Simulation summary

crystal	symmetry	system	theory	mean density of states in a window of roughly ±0.4 eV centred on EF [states/eV per atom]
Sc2PdPtZn	Cm	-	SOGGA	0.638
Ca2NiIn	P4/mmm	-	SG4	0.652
BaNbO3	Cmmm	same cell size and shape as SrNbO3	HSE06 hybrid DFT	0.201
YTi2Ir2	Fmmm	-	rMS-RPBEl	0.865